First-principles data

We ran r²SCAN+rVV10 on triisobutylaluminium adsorbed on bare Ru(0001) (1.57 nm² cell) and found that its closest Al···Ru contact, Al of the molecule to Ru of the surface is 2.56 angstrom, its closest C···Ru contact, C of the molecule to Ru of the surface is 2.25 angstrom, its percentage elongation of the most stretched Al-C bond of the adsorbate is 16 % and its net charge of the adsorbed molecule by Bader charge analysis is 0.37 e.